DFT results

formula & symmetry & case & method & mean lateral strain ε$_{lat}$ [%] \\
\hline
delta-MoN & P6$_{3}$mc & +1.5% uniaxial strain along [0001] & PBEsol & -0.450 \\
In2CO & R-3m & -2.4% uniaxial strain along [0001] & PBE & 0.538 \\
HfMoN$_{2}$ & P$\bar{6}$ & +2% uniaxial strain along [0001] & PBE & -0.395 \\
alpha-quartz GeO$_{2}$ & - & -0.75% uniaxial strain along [11-20] & PBE & 0.179 \\
Pb$_{2}$SeS & P4/mmm & +1.6% uniaxial strain along [001] & PBE & -0.174 \\
CaNi$_{2}$P$_{2}$ & I4/mmm & +2.4% uniaxial strain along [001] & PBEsol & -0.632 \\
Ga2AlN2As & P3m1 & +2.4% uniaxial strain along [11-20] & PBEsol & -0.557 \\
GeSi2N4 & R3m & -1.2% uniaxial strain along [1-100] & PBE & 0.216 \\